{"compound": "β-Si3N4(0001) with 6.0 Cl and 6.0 NH per nm²", "system": "reaction aniline → NHPh* + H* (by N-H scission, opening one of the surface's Si-N bonds), 1.50 nm² cell", "method": "ωB97M-V//r2SCAN+rVV10", "remark": "not checked against measurements", "reaction energy to the adsorbed products, relative to the separated reactants [eV]": 0.88}
{"compound": "hydroxylated monoclinic ZrO2 (-111) surface with a bridging OH density of 4.5 nm⁻²", "system": "reaction O-H* + MoCl5 → O-MoCl4* + HCl at a full inhibitor layer of butylphosphonic acid (bound by BuPO3H2 + OH* → PC4H10O3* + H2O; 4.5 per nm²), less one molecule per cell,, 1.33 nm² cell", "method": "rev-vdW-DF2//r2SCAN+rVV10", "remark": "not checked against measurements; a surface atom is drawn up, over an unknown barrier; other bonds change too; the reference layer relaxed to a lower form; the separated products may be too high", "reaction energy from the separated reactants to the separated products [eV]": -0.81}
{"compound": "(0001)-oriented GaN with +3.0% in-plane lattice strain and an otherwise H-covered surface", "system": "reaction NH2* + H* → NH3(g) (recombinative desorption) at two neighbouring top atoms (Ga-NH2 and Ga-H), H on three top atoms in four, 1.11 nm² cell", "method": "rev-vdW-DF2//r2SCAN+rVV10", "remark": "not checked against measurements", "energy of reaction to the separated products [eV]": 2.15, "reaction energy to the adsorbed products, before desorption [eV]": 0.53, "desorption energy of the gaseous product [eV]": 1.61}
{"compound": "the reaction C2H5* + O* → C2H4* + OH* on Ni(111)", "method": "rev-vdW-DF2", "remark": "not checked against measurements", "reaction energy at infinite separation of the adsorbed species [eV]": -0.13}
{"compound": "reaction Ni(iPr-dad)2* → Ni(CH3CH(CH2)NCHCHNCH(CH3)CH3)(iPr-dad)* + H* on Ni-terminated δ-Ni2Si(100) (axes b < a < c)", "system": "iPr-dad: 1,4-diisopropyl-1,4-diazabutadiene", "method": "r2SCAN+rVV10//rev-vdW-DF2", "remark": "this method puts whole depositions too far uphill; may include the slab's own magnetism", "reaction energy at infinite separation of the adsorbed species [eV]": -0.75}
{"compound": "surface reaction CNH_ads → NH_ads + C_ads at the Al-terminated (110) surface of Al3Ta", "method": "RPBE//rev-vdW-DF2", "remark": "not checked against measurements", "reaction energy at infinite separation of the adsorbed species [eV]": -0.47}
{"compound": "splitting of chemisorbed MoF3 into adsorbed MoF2 and a fluorine adatom on Si-terminated Mo3Si(110)", "method": "r2SCAN+rVV10//rev-vdW-DF2", "remark": "this method puts whole depositions too far uphill", "reaction energy at infinite separation of the adsorbed species [eV]": 0.05}
{"compound": "bond scission of adsorbed CH2CHCHCH2 that gives CH2CHCCH2* and H* on iridium (211)", "method": "rev-vdW-DF2", "remark": "not checked against measurements", "reaction energy at infinite separation of the adsorbed species [eV]": 0.20}
{"compound": "amorphous HfO2 with 6.7 OH per nm²", "system": "reaction [C4H10O3P]H* + Hf(NMe2)4 → [C4H10O3P]Hf(NMe2)3* + HNMe2 (Hf(NMe2)4 = tetrakis(dimethylamido)hafnium) at a full inhibitor layer of butylphosphonic acid (bound by BuPO3H2 + OH* → PC4H10O3* + H2O; 3.3 per nm²), 1.19 nm² cell", "method": "HSE06-D3(BJ)//r2SCAN+rVV10", "remark": "not checked against measurements; one patch of a glass that a learned potential made; the separated products may be too high", "reaction energy from the separated reactants to the separated products [eV]": -0.84}
{"compound": "the reaction NH3* → NH2* + H* on Rh(111) precovered with 1.9 acac per nm²", "system": "1.57 nm² cell, acac: acetylacetonate", "method": "RPBE//rev-vdW-DF2", "remark": "not checked against measurements", "reaction energy at infinite separation of the adsorbed species [eV]": 0.39}
{"compound": "hydroxylated hexagonal La2O3(0001), with 10.0 OH per nm²", "system": "etch step *La + *OH + HBr(g) → *La-Br + H2O(g) (HBr turning OH into H2O), 1.20 nm² cell", "method": "RPBE//r2SCAN+rVV10", "remark": "not checked against measurements; the surface has many forms, and lower ones may exist; the surface is metastable, as it has a lower form", "reaction energy from the separated reactants to the separated products [eV]": -1.08, "reaction energy from the separated reactants to the separated products, at the best site found [eV]": -1.07, "ΔE_rxn (separated reactants → adsorbed products, before desorption) [eV]": -1.11}
{"compound": "the reaction MoF5* + B* → MoF4* + BF* on Mo(110) precovered with 23.2 B per nm²", "system": "1.12 nm² cell", "method": "RPBE//rev-vdW-DF2", "remark": "this method puts whole depositions too far uphill; a ligand has nearly left the adsorbed molecule; an adsorbed state may be short-lived", "reaction energy at infinite separation of the adsorbed species [eV]": -1.41}